compound; symmetry; functional; result
WFeSi; Pnma; DFT-r2SCAN; "average partial charge on tungsten by Bader partitioning 0.50 e; average partial charge on iron by Bader partitioning -0.02 e; average partial charge on silicon by Bader partitioning -0.47 e"
rhombohedral Sc2InS (scandium indium sulfide); No. 160; DFT-r2SCAN; "average partial charge on scandium by Bader partitioning 1.46 e; average partial charge on indium by Bader partitioning -1.19 e; average partial charge on sulfur by Bader partitioning -1.73 e"
orthorhombic ordered Mg0.5Zn0.5; No. 51; DFT-r2SCAN; "average partial charge on magnesium by Bader partitioning 1.52 e; average partial charge on zinc by Bader partitioning -1.52 e"
BaLa2P; R3m; r2SCAN+rVV10; "average partial charge on barium by Bader partitioning 0.15 e; average partial charge on lanthanum by Bader partitioning 0.92 e; average partial charge on phosphorus by Bader partitioning -1.98 e"